- C hopping along NH(for O)-Hf(for Si⁴⁺)-O at a Si(001)/SiO2 interface, model B (around 12: Si-O-Si 138° and 133°) at -3.0% strain: PET-MAD (a learned potential) formation energy (reference: atom in c-Si) 1.45 eV, E_final − E_initial for the jump 3.32 eV
- B hopping along Si¹⁺-O-Si⁴⁺ at a Si(110)/SiO2 interface, model A (across 34: Si-O-Si 164°) at +0.7% strain: PET-MAD (a learned potential) formation energy (reference: atom in c-Si) 1.30 eV, E_final − E_initial for the jump 0.999 eV
- Si migration along the Si⁰–Si³⁺–O path at the Si(110)/SiO2 interface (model D, entry 18, Si–Si distance 2.36 Å, Si–O–Si angle 129°): HSE06 formation energy (reference: atom in c-Si) 2.59 eV, E_final − E_initial for the jump 0.510 eV, migration barrier 1.60 eV
- phosphorus migrating across the O–Si(IV)–O unit around site 128 in SiO2 glass (model A, 156° and 150° Si–O–Si bridges): r²SCAN (CP2K, on a learned potential's structure) formation energy (reference: atom in c-Si) 3.41 eV, E_final − E_initial for the jump 0.404 eV